formula & functional & remark & Sharvin-corrected specific resistance [fΩ m²] & ⟨R⟩, average electron reflection probability [%] & ballistic Landauer conductance per unit area [×10¹⁵ S/m²] \\
\hline
(224̄1) twin boundary of TaN with the WC structure & r2SCAN + Landauer transport & this method missed its lab check on pure metals' clean boundaries; sensitive to the cell, as the crystal has few channels & 61.0 & 67.6 & 0.01109 \\